Computed values

Within rev-vdW-DF2, an adlayer of NiCp on Ni/Si-terminated NiSi(010) (axes b < a < c) (1.73 nm² of surface per periodic cell) (remark: a forced packing, past saturation) is found to have a work function at a coverage of 4.6 per nm² of 4.45 eV, a Bader net charge per adsorbed species (mean) at 4.6/nm² of -0.47 e, a work function at a coverage of 5.2 per nm² of 4.61 eV and a Bader net charge per adsorbed species (mean) at 5.2/nm² of -0.27 e. restructured clean m-ZrO₂(001) after adsorption of 2.8 HF molecules per nm² (simulation cell with a 1.07 nm² cross-section parallel to the surface) was studied in r2SCAN+rVV10 (remark: a rebuilt layer, which a real surface needn't reach), where its back-bond scission count per cell equals 1. Within r2SCAN, (100) cleavage of hafnium disilicide (space group Cmcm, no. 63) (C49, lattice axes ordered c < a < b, cleavage plane through a shared atomic layer, 1 Hf and 1 Si per cell exposed on one side versus 1 Hf and 3 Si on the other) is found to have a constrained (uniaxial-strain) modulus M normal to the plane of 261 GPa. P63mc AlN containing 1.3×10²¹ cm⁻³ of Se_N substitutional defects (2.78% of N sites) (dopants neutral and periodically arranged, cell fixed at undoped r2SCAN, Wyckoff site symmetry m, no SOC) was studied in r2SCAN (remark: not checked against measurements; one dopant per cell can't show mixed charge states), where its number of mobile carriers per dopant in the bands of the host equals 0.00. interstitial oxygen in low-density amorphous InGaZnO₄ (5.53 g/cm³) (Fermi energy at E_C, chemical potential set by ½O₂) was studied in HSE06 (relaxed in HSE06) (remark: a learned potential made the glass; not checked against measurements, and a related check on crystals missed), where its SD of E_form over sites (charge state -1) equals 0.29 eV and its SD of E_form over sites (charge state -2) equals 0.38 eV. Within HSE06 + one-dimensional multiphonon theory, a Hᵢ-B_Al pair in aluminum nitride (total spin moment of 0 μB in the +1 charge state and 1 μB in the 0 charge state) (remark: one charge is never the lowest (negative U); other routes probably dominate; such values missed their lab check badly, and real capture can be far faster) is found to have a direct multiphonon electron capture cross-section at room temperature, charge state +1 of 3.5e-15 cm², a direct multiphonon electron capture cross-section at 150 K, charge state +1 of 6.7e-15 cm², a direct multiphonon electron capture cross-section at 450 K, charge state +1 of 2.7e-15 cm², a direct multiphonon rate coefficient for electron capture at room temperature into the defect with initial charge q = +1 of 7.5e-08 cm³/s and a local Arrhenius activation energy of the electron-capture cross-section σ_n at about 300 K, trap charge +1 before capture of -0.02 eV. Within r2SCAN, a Ga atom (bonded to 4 O; 3.68 Å from the defect) at an O vacancy (charge +2; the missing O was bonded to 3 Ga; nearest metals Ga at 2.5 Å, Ga at 3.3 Å, Zn at 3.3 Å, Zn at 3.4 Å and Ga at 3.5 Å) in a-Ga-Zn-O (cation ratio Ga:Zn = 2:1) (remark: not checked against measurements; a learned potential made the glass; includes a lasting rearrangement of the glass; without the cell's charged background, about 0.2 eV higher per unit of positive charge; with the core hole its sign may differ) is found to have an initial-state ΔBE(Ga 1s) vs. the Ga mean in the defect-free film of -0.07 eV and a Ga 1s binding energy shift in the initial-state approximation, relative to the same atom without the defect of -0.04 eV. An O atom (neighbours Ga at 1.80 Å (which has 4 O), Ga at 1.89 Å (5 O), In at 2.13 Å (6 O); 3.46 Å from the defect) at an O vacancy holding one H (charge +1; as H on metal; the missing O was bonded to 1 In, 2 Ga and 1 Zn; nearest metals Ga at 1.8 Å, Zn at 1.8 Å, In at 2.2 Å, Ga at 2.9 Å and In at 3.7 Å) in a-InGaZnO (In:Ga:Zn = 2:1:1) was studied in LAK on r2SCAN geometries (remark: such values missed their lab check; a learned potential made the glass), where its ¹⁷O quadrupolar coupling constant C_Q equals 4.10 MHz and its asymmetry parameter η of the electric field gradient tensor equals 0.61. Within r2SCAN, an O atom (bonded to 3 Ga; 2.65 Å from the defect) (the lower in coupling of 2 such) at an O vacancy holding one H (charge +1; as H on metal; the missing O was bonded to 3 Ga; nearest metals Ga at 1.9 Å, Ga at 1.9 Å, Ga at 2.2 Å, Ga at 3.2 Å and Ga at 3.4 Å) in a-Ga₂O₃ (remark: such values missed their lab check; a learned potential made the glass; the sign means little, as η is near 1) is found to have a ¹⁷O quadrupolar coupling constant C_Q of -4.51 MHz and an asymmetry parameter η of the electric field gradient tensor of 0.92. Within HSE06 on r2SCAN geometries, cobalt interstitial in amorphous MgSiO₃ (0 charge state, average over supercells) (remark: not checked against measurements; a learned potential made the glass; an electronic state is unsure) is found to have an E_m for migration 10 Å away from the lowest-energy site of 1.56 eV. Within PBEsol ΔSCF on r2SCAN+rVV10 geometries, a C atom (in a molecule with no bond to the surface; bonded to 3 H and Si) of intact adsorbed SiHMe(OEt)2 on (101) surface of α-cristobalite SiO₂ with a single-silanol density of 4.9 nm⁻² (at a coverage of 0.61/nm²) (remark: its lab check passed, but had no case like this) is found to have a C 1s core ionization energy (relative to the vacuum level of the surface with no adsorbate, calibrated using one experimental peak) of 290.21 eV. Within optB88-vdW//rev-vdW-DF2, the reaction Al(CH3)2Cl* → Al(CH3)Cl* + CH3* on Al/Ir-terminated IrAl(110) precovered with 2.9 PF3 per nm² (1.02 nm² cell) (remark: the same calculation in rev-vdW-DF2 missed its lab check on clean surfaces' barriers; the saddle has no imaginary mode on a rigid slab) is found to have a transition-state level on the energy profile, with the gas-phase reactant as zero of -1.40 eV. Co_Sn in rutile tin dioxide (space group P4₂/mnm, no. 136) (charge q = 0, spin moment 1 μ_B, n_def = 1×10²⁰ cm⁻³, orientationally averaged) was studied in HSE06 (partly with r2SCAN force constants) + T-matrix and Boltzmann transport (remark: the same calculation in r2SCAN missed its lab check; leaves out scattering by the defect's spin or reorientation), where its relative decrease in lattice thermal conductivity κ_L at room temperature equals 16 % and its added lattice thermal resistivity Δ(1/κ_L) at room temperature equals 4.0 m K/kW. Cl substituting for Si at the coincidence interface of Si-terminated CoSi2(111) with N-terminated WC-type TaN(0001) (substituting on the most open Si site, one solute atom per 0.86 nm², matched at 7:12 surface cells, rotated by 10.9°, TaN strained by -2.2% and -2.2%) was studied in r2SCAN (remark: not checked against measurements; an idealized interface, with no sites tried inside the TaN; a lower structure may exist; the clean interface may be only metastable), where its energy change on moving the solute from a substitutional site in bulk CoSi₂ to the segregation site equals -0.90 eV. CH₃C adsorbate on Al/Cu-terminated θ-phase CuAl₂(101) was studied in rev-vdW-DF2 (remark: this method missed its lab check), where its E_f (vs. CH₄(g), H₂(g)) equals 2.43 eV. Within harmonic transition-state theory on rev-vdW-DF2, the reaction Hf(N(CH3)2)3(Cp)* → Hf(cyclo[CCHCHCHCH])(N(CH3)2)3* + H* on Hf/N-terminated HfN(100) (remark: this method missed its lab check on barriers) is found to have a log10 k_f(200 °C) in s⁻¹ of 6.7, a log10 k_f(300 °C) in s⁻¹ of 7.8, a log10 k_f(400 °C) in s⁻¹ of 8.6 and a log10 of the reaction probability per gas-surface collision at 300 °C of 0.0.